DFT results

compound, symmetry, system, functional, remark, result
Mo, Im-3m, "[0-11] step (for a miscut toward (100)) on the (211) surface, unreconstructed, one layer high, from the vicinal (311) surface with terraces 7.2 Å wide", LDA on rescaled PBEsol geometries, such dipoles came out smaller than the few measured ones, step dipole moment per period (positive if it lowers the work function) 0.150 D
gas-phase ion-pair formation e⁻ + GaMe2(dmae) → GaMe(dmae)⁺ + CH3⁻ + e⁻, -, dmae: 2-dimethylaminoethoxo, B2GP-PLYP-D3(BJ)//ωB97X-D3(BJ), not checked against measurements, thermochemical threshold energy at 0 K 8.35 eV
"tetragonal P42/nmc phase of ZrO2 with Y (6.25% of cation sites) and Ge (3.12% of cation sites), charge-balanced by vacancies on 1.56% of the O sublattice", -, "stress-free, one quasi-random Zr29Y2GeO63 cell", HSE06 on r2SCAN+rVV10 geometries, the same calculation in r2SCAN+rVV10 missed its lab check, energy relative to the polar Pca21 phase -19.2 meV per formula unit
reaction Ru(EtCp)(dmpd)* → Ru(cyclo[C(CHCH3)CHCHCHCH])(dmpd)* + H* on Ru(0001) precovered with 0.6 dmpd per nm², -, "1.59 nm² cell, dmpd: 2,4-dimethylpentadienyl", harmonic transition-state theory on rev-vdW-DF2, "this method missed its lab check on clean surfaces' barriers; may be too fast, as any rise to the separated fragments isn't counted", log10 of the forward rate constant in s⁻¹ (200 °C) 10.6; log10 of the forward rate constant in s⁻¹ (300 °C) 11.0; log10 of the forward rate constant in s⁻¹ (400 °C) 11.3
gas-phase ligand exchange between MoO2F2 and AlH3 to form MoH(O)2F and AlH2F, -, -, ωB97X-D3(BJ), -, "transition-state entropy at 298 K and 1 bar (relative to the separated reactants, singlet path, step 2 of 2) -145.0 J/(mol K); zero-point contribution to the transition-state enthalpy (relative to the separated reactants, singlet path, step 2 of 2) 10.2 kJ/mol"
"rearranged form of amorphous Al2O3 with OH, after adsorbing 1.8 HF per nm²", -, "reaction HF(g) → HF(surface, split or whole), 1.11 nm² cell", RPBE//r2SCAN+rVV10, "not checked against measurements; a rebuilt layer, which a real surface needn't reach; one patch of a glass that a learned potential made", mean reaction energy (from zero up to this coverage) -1.17 eV; mean reaction energy (from 0.9 per nm² up to this coverage) -0.94 eV
amorphous In-Ga-O with In:Ga = 1:5, -, "O atom (bonded to 3 In at 2.06 to 2.09 Å), defect-free, quenched sample 1", LAK on r2SCAN geometries, such values missed their lab check; a learned potential made the glass, quadrupole coupling C_Q of ¹⁷O 5.31 MHz
"amorphous mixed oxide of indium, gallium and zinc in the atomic proportions 5:1:3", -, hydroxyl's O at interstitial H (charge +1), r2SCAN with half a core hole, such values missed their lab check; a learned potential made the glass; some sites aren't minima in HSE06; some sites include a lasting rearrangement of the glass, "shift of the centroid of the O K-edge absorption (relative to the same atom without the defect, mean over 16 sites) 1.43 eV; shift of the centroid of the O K-edge absorption (relative to the same atom without the defect, lowest of 16 sites) 0.78 eV; shift of the centroid of the O K-edge absorption (relative to the same atom without the defect, highest of 16 sites) 1.79 eV; scatter (1σ) of the shift of the centroid of the O K-edge absorption (over 16 sites) 0.24 eV; shift of the centroid of the O K-edge absorption (relative to the same atom without the defect, mean over the 6 sites where it's bonded to 2 In and 1 Zn) 1.26 eV; shift of the centroid of the O K-edge absorption (relative to the same atom without the defect, mean over the 5 sites where it's bonded to 3 In) 1.54 eV"
(111) face of bare copper, -, "ordered monolayer of the thiol C6H6S (R-SH → RS* + ½ H2, R = phenyl), 3.64 molecules per nm², 1 per cell", BEEF-vdW on rev-vdW-DF2 geometries, not checked against measurements; without the metal adatoms that real thiolates bind, "reaction energy per molecule (from the uncoated surface and the gas, negative if favourable) -0.96 eV"
complexation reaction [Al(H2O)6]³⁺ + C4H2O4²⁻ = [Al(C4H2O4)(H2O)4]⁺ + 2 H2O in water, -, "ligand, in any protonation state: maleate", r2SCAN-D4/SMD//B3LYP-D4 with no outer waters, the same calculation in ωB97M-V/SMD missed its lab check; the method's mean absolute error on like measurements is 8.8 log units, log10 of the binding constant at 25 °C 21.1
gas-phase ion-pair formation e⁻ + InMe(NHMe) → InMe⁻ + NHMe⁺ (rearranged) + e⁻, -, -, B2GP-PLYP-D3(BJ)//ωB97X-D3(BJ), not checked against measurements, thermochemical threshold energy at 0 K 7.14 eV
reaction Ti(NH2)CpCl2* → Ti(HCl)Cp(NH)Cl* on N/Ti-terminated TiN(100), -, -, r2SCAN+rVV10//rev-vdW-DF2, "the same calculation in rev-vdW-DF2 missed its lab check; no saddle, and the path may rise further; the top lies below the separated reactants or products", energy of the proposed path's top above the adsorbed reactant 2.50 eV
"amorphous mixed oxide of indium, gallium and zinc in the atomic proportions 1:3:2", -, "O atom (bonded to 1 In and 3 Zn; 3.96 Å from the defect) at an O vacancy (charge +2; the missing O was bonded to 1 In and 3 Ga; nearest metals Ga at 2.2 Å, In at 2.3 Å, Ga at 2.5 Å, Ga at 2.6 Å and Ga at 3.0 Å)", r²SCAN, "not checked against measurements; a learned potential made the glass; without the cell's charged background, about 0.2 eV higher per unit of positive charge; with the core hole its sign may differ", initial-state O 1s binding-energy shift (relative to its element's mean in the defect-free film) -0.31 eV; initial-state O 1s binding-energy shift (relative to the same atom without the defect) -0.14 eV
"β-Si3N4(0001) surface with OH and NH densities of 6.0 and 6.0 nm⁻², respectively", -, "Hf(NO3)4 adsorbed, 1.50 nm² cell", transition-state theory on rev-vdW-DF2//r2SCAN+rVV10, not checked against measurements; includes a surface proton's move; the slab has a lower form, Arrhenius activation energy of molecular desorption (250 °C) 1.36 eV; log10 of the rate constant of molecular desorption in s⁻¹ (150 °C) 3.0; log10 of the rate constant of molecular desorption in s⁻¹ (250 °C) 6.1; log10 of the rate constant of molecular desorption in s⁻¹ (350 °C) 8.2; log10 of the rate constant of molecular desorption in s⁻¹ (450 °C) 9.6
amorphous In-Zn-O with In:Zn = 1:2, -, "In atom (bonded to 5 O at 2.08 to 2.18 Å), defect-free, quenched sample 2", r²SCAN, "such values missed their lab check, which had only other elements; a learned potential made the glass", quadrupole coupling C_Q of ¹¹⁵In 150 MHz; field-gradient asymmetry η 0.82
gas-phase EI fragmentation pathway CoH(CO)3 + e⁻ → [CoH(CO)2]⁺ + CO + 2e⁻, -, -, PBE0-D3(BJ)//ωB97X-D3(BJ), not checked against measurements, thermochemical threshold energy at 0 K 9.03 eV